dried amorphous SiO2, with strained, exposed Si and 1.4 free OH per nm², surface O atom (bonded to H and Si, and to Al of the adsorbate; 0.3 Å below the adsorbate-free surface's top heavy atom) beside intact adsorbed AlCl3, coverage 0.69 per nm²; r²SCAN ΔSCF on r²SCAN+rVV10 geometries (remark: its lab check passed, but had no case like this; one small patch, and a learned potential made the glass; the surface is metastable, as it has a lower form; at best metastable, as a reacted form is lower); core-level O 1s binding energy (from the vacuum level of the adsorbate-free surface, calibrated to one measured line): 540.44 eV; core-level O 1s binding-energy shift (relative to the substrate's own line): 2.27 eV; initial-state part of the O 1s shift (relative to the substrate's own line): 1.85 eV; final-state (screening) part of the O 1s shift (relative to the substrate's own line): 0.42 eV
clean (0001)-oriented α-Al2O3 surface, surface O atom (bonded to 2 Al, and to C of the adsorbate; 0.1 Å above the adsorbate-free surface's top heavy atom) beside intact adsorbed hexafluorobutadiene, surface coverage 0.73 nm⁻²; PBEsol ΔSCF on r²SCAN+rVV10 geometries (remark: its lab check passed, but had no case like this); core-level O 1s binding energy (from the vacuum level of the adsorbate-free surface, calibrated to one measured line): 537.94 eV; core-level O 1s binding-energy shift (relative to the substrate's own line): 2.48 eV
am-HfO2 with a surface OH concentration of 6.7 per nm², surface O atom (bonded to H and 3 Hf; 2.5 Å below the adsorbate-free surface's top heavy atom) beside reacted HCOOH (split into CHO2 (on Hf) and H (on O)), surface coverage 0.84 nm⁻²; PBEsol ΔSCF on r²SCAN+rVV10 geometries (remark: its lab check passed, but had no case like this; one small patch, and a learned potential made the glass; other products may be lower); core-level O 1s binding energy (from the vacuum level of the adsorbate-free surface, calibrated to one measured line): 536.76 eV; core-level O 1s binding-energy shift (relative to the substrate's own line): 2.25 eV
amorphous InGaZnO4 with 6.9 OH per nm², surface O atom (bonded to H and 2 Zn, and to Si of the adsorbate; 1.7 Å below the adsorbate-free surface's top heavy atom) beside intact adsorbed SiCl4, coverage 0.86 per nm²; HSE06 ΔSCF on r²SCAN+rVV10 geometries (remark: its lab check passed, but had no case like this; one small patch, and a learned potential made the glass; the surface is metastable, as it has a lower form; at best metastable, as a reacted form is lower); core-level O 1s binding energy (from the vacuum level of the adsorbate-free surface, calibrated to one measured line): 537.53 eV; core-level O 1s binding-energy shift (relative to the substrate's own line): 3.00 eV